Calculated properties

| compound | symmetry | functional | colour CIELAB (L*) | colour CIELAB (a*) | colour CIELAB (b*) | colour CIELAB (C*) |
|---|---|---|---|---|---|---|
| Ni₂MnCr | I4̄m2 | r²SCAN | 81 | 1 | -3 | 3 |
| Ga₅CoHo | P4/mmm | r²SCAN | 78 | 0.00 | -7 | 7 |
| Y2CrGaC | P4/mmm | r²SCAN | 75 | -1 | 2 | 2 |
| Ni8Sn | I4/mmm | r²SCAN | 84 | 0.00 | 4 | 4 |
| Ga₃ZnNi₄ | P4/mmm | r²SCAN | 70 | 4 | 2 | 4 |
| La2CuAl7 | P4mm | r²SCAN | 82 | 1 | 1 | 1 |
| Sr4MgTi3O12 | Im-3m | r²SCAN | 38 | -3 | -9 | 9 |
| ScBiLaO₂ | Cmcm | r²SCAN | 52 | 9 | -11 | 14 |
| Al₅GaTi₂ | Pbam | r²SCAN | 75 | -4 | 2 | 5 |
| LaScMgGe2 | I-4m2 | r²SCAN | 74 | 2 | 1 | 2 |
| NbFe4Pt | F-43m | r²SCAN | 81 | 0.00 | 2 | 2 |
| Au3In4 | C2/m | r²SCAN | 89 | -2 | -3 | 4 |
| Sc4Zr3TaN8 | R-3m | r²SCAN | 88 | -9 | 79 | 80 |
| Ga₂Rh₈V | C2/m | r²SCAN | 88 | 0.00 | 1 | 1 |
| Ga₂InPd₉ | P4/mmm | r²SCAN | 85 | -2 | 5 | 6 |
| Ag₂SrSb₂ | I4/mmm | r2SCAN+rVV10 | 71 | -1 | -5 | 5 |
| Ag₃Y₂ | I4/mmm | r²SCAN | 73 | 4 | 6 | 7 |
| La2Pd5Ag | I4/mmm | r²SCAN | 77 | -4 | 3 | 5 |
| RuTb₂Ge₂ | C2/m | r²SCAN | 72 | 3 | -1 | 3 |
| MnPtCuZn | F-43m | r²SCAN | 78 | 6 | -2 | 6 |
| SnCo₂Sc₂ | Immm | r²SCAN | 77 | 0.00 | 0.00 | 0.00 |
| WMgB₄ | Immm | r²SCAN | 73 | 2 | 7 | 7 |
| Pd₇La₃B₂ | R3̄m | r²SCAN | 76 | 3 | 2 | 3 |
| NiAuSn4 | P21/c | r²SCAN | 87 | 0.00 | 1 | 1 |